The band of the Si-H stretch of SiH bonded to three Si (one mode per cell) at the reacting site after the step H2Se(g) → SeH* + H* (at the two atoms of one dimer (bare Si and bare Si)) on otherwise Cl-terminated Si(001)-2×1 (lateral cell size 2.4 nm²) was studied in DFT-PBEsol (remark: the product may have lower forms), where its harmonic wavenumber equals 2123 cm-1.
Within RPBE at r2SCAN's lattice, a Ta–Si defect pair (Ta_{Hf}–Si_{Hf}) in m-HfO2 (charge +1, C1 symmetry, local vibrational mode: the highest of 2, mainly a stretch of O-Si) (remark: its lab check passed, but had no case like this) is found to have a harmonic wavenumber of 928 cm-1.
Within HSE06 at r2SCAN's lattice, a P–Hf defect pair (P_{Si}–Hf_{Si}) in beta-Si3N4 (charge -1, C1 but nearly Cs symmetry, local vibrational mode: the only one, mostly of atoms other than the defect's P, in a phonon gap) (remark: its lab check passed, but had no case like this; the structure may be metastable in r2SCAN) is found to have a harmonic wavenumber of 792 cm-1.
Within DFT-r2SCAN, a Sc–C defect pair (Sc_{Si}–C_{Si}) in 4H-SiC (4H polytype, charge 0, Cs symmetry, local vibrational mode: the 3rd highest of 4, mostly of atoms other than the defect's C, in a phonon gap) (remark: its lab check passed, but had no case like this) is found to have a harmonic wavenumber of 677 cm-1.
The band of the bend of OH bonded to Hf and Si (one mode per cell) at the reacting site after the step Hf-O-H* + SiCl4 → Hf-O-SiCl3* + HCl (earlier: HfCl4 binds at O-H and loses Cl as HCl, then H2O replaces the grafted group's Cl with OH, releasing HCl (three times)) on α-cristobalite SiO2(101) with 4.9 single silanols per nm² (1.6 nm² cell) was studied in DFT-PBEsol (remark: such values missed their lab check in r2SCAN+rVV10; the product may have lower forms), where its harmonic wavenumber equals 958 cm-1.
Within r2SCAN+rVV10, the band of the antisymmetric Si-C stretch of CH3 bonded to Si (mixed with the rock of CH3 bonded to Si; one mode per cell) at the reacting site after the step SiMe3(NMe2) → SiMe3* + NMe2* on α-Al2O3(0001) surface without adsorbates (lateral cell size 1.4 nm²) (remark: such values missed their lab check in r2SCAN+rVV10; the product may have lower forms) is found to have a harmonic wavenumber of 678 cm-1.